Simulation summary

| compound | space group | system | theory | ΔE<sub>f</sub> [eV per atom] |
|---|---|---|---|---|
| X1-Sm<sub>2</sub>SiO<sub>5</sub> | - | - | DFT-r2SCAN | -3.60 |
| TaMnSi | Ima2, no. 46 | NM calculation | DFT-r2SCAN | -0.44 |
| Mg<sub>18</sub>Zn<sub>17</sub>SnSe<sub>18</sub>S<sub>18</sub> | P3m1, no. 156 | - | r²SCANh | -1.25 |
| Hg<sub>6</sub>Cd | P4/mmm, no. 123 | - | r²SCAN+rVV10 | 0.04 |